DFT results

| Formula | Functional | Closest Ag separation at the diffusion saddle point (lowest-barrier hop) [Å] | Transition-state height above the clean surface's topmost atom, for the lowest-barrier hop [Å] | Bader charge at the transition state for the most favourable hop [e] | Absolute Hirshfeld spin moment of the adatom at the saddle point of the easiest hop [μ_B] |
|---|---|---|---|---|---|
| one adsorbed Cu atom on an Ag(110) substrate | r2SCAN+rVV10 | 2.48 | 0.90 | 0.05 | 0.00 |